* Sc3InAl2N6 in P2/m, neutral Al-on-Sc antisite (site 1 of 2), 24-atom cell: r²SCAN theoretical widest gap near the Fermi level 1.600 eV, theoretical gap between filled and empty levels 1.600 eV
* WRh2Cu, (100) film, about 8 Å thick ({110} on the underlying tetragonal axes), with Ag for the outermost Cu: PBEsol+DMFT largest lasting moment of a d shell in the paramagnet 0.073 μB, largest instantaneous moment of a d shell 1.246 μB, mass enhancement of the quasiparticles 1.059
* Au5Ag in P4/mmm, neutral C interstitial, 24-atom cell: r²SCAN density of states within about 0.4 eV of the Fermi level 0.302 states/eV per atom
* La2Co2Ge2N in C2/m, no. 12: SevenNet-0 (machine-learned potential) energy of formation -0.81 eV/atom
* Hf4TiVN4 in Cm, no. 8: r²SCAN volume 12.7 Å³/atom
* (010) Hf2Ni2AlSb surface in I-42d, no. 122, 10.5 Å thin film: r²SCAN electron affinity 4.05 eV
* Ca2AsH in Cmcm, no. 63, scandium-on-calcium substitution (12-fold site), sublattice concentration 1/16: GGA-PBEsol theoretical widest gap near the Fermi level 0.905 eV, theoretical gap between filled and empty levels 0.000 eV
* RbTiSe2, film with its surfaces parallel to the (001) planes, ≈8-Å-thick layer with the outermost Se substituted by Te, indices in the ordered crystal's lattice basis: SCAN+rVV10 net moment 0.25 μB/atom
* AuCu5 in Cmmm: PET-OMat-S (machine-learned potential) energy of formation -0.02 eV/atom
* rocksalt KCl, neutral potassium vacancy, 32-site supercell, μ_K at the K-rich limit: WC (remark: doubtful: it includes the strain energy of another functional's geometry) defect formation energy 5.29 eV
* Fe3Ga, film with its surfaces parallel to the (10-10) planes, around 13 angstroms thick, outermost iron swapped out for titanium: r²SCAN (remark: doubtful) density of states within about 0.2 eV of the Fermi level 0.677 states/eV per atom, spin polarisation near the Fermi level -50.69 %, largest spin moment on one atom 2.761 μB
* (100) RhCu5 surface in Cmmm, no. 65, 3.7 Å thin film: HISS (remark: doubtful) density of states within about 0.2 eV of the Fermi level 0.316 states/eV per atom
* ilmenite NiTiO3 in R-3, Fe substituting for Ti, 1 in 8: r²SCAN (remark: not the ground state) lattice constant a 5.016 Å, lattice constant c 13.70 Å, mean distance from the doped site to its 6 nearest neighbours 1.993 Å, change in volume per atom -0.556 %
* half-Heusler TiNiGe: r²SCAN shear modulus (Hill average) 94.13 GPa, Young's modulus (Hill average) 236.0 GPa, elastic constant C11 268.2 GPa, elastic constant C12 105.6 GPa, elastic constant C44 103.8 GPa, Poisson's ratio (Hill average) 0.254
* NaErCl4 in P2/c, no. 13: HSE largest spin moment on one atom 2.960 μB
* GeSiS3 in P21/c, no. 14, ultrathin sheet, 1 ML: LDA (remark: doubtful: it includes the strain energy of another functional's geometry) energy of formation -0.53 eV/atom